Computed values

With the study of doping limits (r²SCAN, against HSE06's band edges), we obtain for MgP2 in P41212, No. 92 a p-type doping limit above the VBM of 0.04 eV and an upper limit of the Fermi level under n-type doping, measured down from the CBM of -0.27 eV.
Calculations on AgGa2AsSe2 in I-4m2, No. 119 with r²SCAN yield a bulk modulus B of 61 GPa.
Calculations on a Lu2Ag2Sn(201) slab in P4/mbm, No. 127 with r²SCAN yield a work function of 3.64 eV.
With r²SCAN, we obtain for Ti2InC MAX phase a volume of 15.0 Å³/atom.
Calculations on Bi13O20 in P23, No. 195 with r²SCAN+rVV10 yield a surface energy weighted by Wulff facet area fractions of 0.655 J/m^2, a flatness of the Wulff polyhedron of 1, an elongation of the Wulff shape of 1 and a 5 nm particle formation energy of -1.223 eV/atom.
Experimentally, Zr4Al3 (P6/mmm) has a band gap of 0 eV (metallic, no gap). With r²SCAN, we obtain for Zr4Al3 in P6/mmm, No. 191 a calculated band-gap energy of 0.00 eV.
Calculations on Sr2Rh3Cu in R-3m, No. 166 with r²SCAN yield a G of 39 GPa and a modulus of elasticity of 104 GPa.
Calculations on SrY2O4 (strontium yttrium oxide) in Pnma, No. 62 with the study of doping limits (r²SCAN, against HSE06's band edges) yield a p-type doping limit above the VBM of 0.78 eV and an upper limit of the Fermi level under n-type doping, measured down from the CBM of 0.34 eV.
Calculations on Cd2ScSbO6 in P21/c, No. 14 with r²SCAN yield a net magnetic moment μ of 0.00 μB/atom.
Calculations on Zr10N8H in P-1, No. 2 with r²SCAN yield a density ρ of 7.05 g cm⁻³, a decomposition energy (negative if stable) of 26 meV atom⁻¹, a cohesive energy per atom of 6.83 eV/atom and an electronic DOS g(EF) of 0.37 per eV per atom.
With r²SCAN, we obtain for TbIrGa3 in Pm-3m, No. 221 a volume of 17.4 Å³/atom.
With r²SCAN+rVV10, we obtain for Ba6AgIn3 in Amm2, No. 38 a G of 8 GPa and a modulus of elasticity of 22 GPa.
With the study of adsorption in HSE06+D4 (starting from r²SCAN's structures), we obtain for a Zr4GaN2(130) slab in Cmcm, No. 63 a HSE06-D4 Ead of O of -3.21 eV.
Calculations on Mg15TaSi16O48 in Cm with r²SCAN yield a ΔEf of -2.73 eV/atom.
Calculations on SmGaSb2 in C2221 with r²SCAN+rVV10 yield a ΔEf of -0.77 eV/atom.
Calculations on CsFeSiO4 in Pna21 with r²SCAN+U yield a G of 20 GPa and a modulus of elasticity of 53 GPa.